First-principles data

## gaseous CoF2(OH), name: difluoro(hydroxo)cobalt
ωB97M-V//ωB97X-D3(BJ) results
remark: a ground state's spin is unsure
energy of the relaxed cation relative to the cation at the neutral geometry: -0.40 eV

## gaseous Co(C2H4), name: (ethylene)cobalt
ωB97M-V//ωB97X-D3(BJ) results
remark: a ground state's spin is unsure; spin-contaminated
energy of the relaxed cation relative to the cation at the neutral geometry: -0.08 eV
anion energy change on optimisation from the neutral molecule's geometry: -0.04 eV

## gaseous Ni(NMe2), name: (dimethylamido)nickel
ωB97M-V//ωB97X-D3(BJ) results
energy of the relaxed cation relative to the cation at the neutral geometry: -0.04 eV

## gaseous SiEtF3, name: ethyltrifluorosilane
ωB97M-V//ωB97X-D3(BJ) results
energy of the relaxed cation relative to the cation at the neutral geometry: -1.09 eV